First-principles data

ordered In$_{0.5}$Ga$_{0.5}$Sb (Cm, No. 8), $\mathrm{Zn_{Ga}}$ defect (6-fold site), 1 of 8 replaced / LDA (remark: doubtful: it includes the strain energy of another functional's geometry) / substitution energy 0.17 eV
MoTaS2Se2 (P3m1), P substituting for S (next to 3 Ta), 1 in 8 / rev-vdW-DF2 (remark: doubtful: it includes the strain energy of another functional's geometry) / substitution energy 1.98 eV